DFT results

Q: What does DFT-r2SCAN give for monoclinic Zr4Ir2In5 (P2/m, No. 10)?
A: The mean imaginary part of the interband dielectric function from 800 to 2500 nm is 39.

Q: What does DFT-r2SCAN give for Mg2WPt9 (P4/mmm)?
A: The cell volume per atom is 15.2 Å^3/atom.

Task: estimate the DFT-r2SCAN result for trigonal ZrTiSnC (P-3m1, No. 164).
Answer: electric field gradient (EFG) Vzz at zirconium nuclei 3.22 ×10²¹ V/m², EFG asymmetry parameter η at the Zr site 0.00, Zr NQCC (absolute value) 13.7 MHz, max. NQR freq. (Zr) 4.11 MHz, electric field gradient (EFG) Vzz at titanium nuclei 1.82 ×10²¹ V/m² and EFG asymmetry parameter η at the Ti site 0.00

Task: estimate the r²SCAN + spin-orbit coupling result for cubic HfCoSn (F-43m, No. 216).
Answer: orbital magnetic moment of cobalt with spins along c 0.070 μ_B and local orbital moment on Co for spin quantisation along the a axis 0.072 μ_B

Task: estimate the DFT-r2SCAN result for rhombohedral Li6Ir2Ga (R-3m, No. 166).
Answer: unscreened plasma energy of the conduction electrons 5.57 eV, unscreened plasma energy (minimum over polarisation directions) 3.10 eV, energy of the lowest plasmon mode 11.51 eV, Q_LSP (−ε′/ε″) at 633 nm 0.33, solar absorptance at zero transmittance 40 % and daylight transmittance of a 10 nm film 28 %

Q: What does DFT-r2SCAN give for hexagonal ScZn2 (P-62m, No. 189)?
A: The R(450 nm) is 50 %, the R(550 nm) is 61 %, the R(633 nm) is 59 % and the R(650 nm) is 59 %.

Q: What does r²SCAN+rVV10 give for rhombohedral CdIn6Cl8 (R-3, No. 148)?
A: The ΔE(VB1–VB2) is 0.00 eV.

Q: What does DFT-r2SCAN give for tetragonal CoRh9Ir2 (P4/mmm, No. 123)?
A: The calculated band gap in the presence of spin-orbit coupling is 0.00 eV.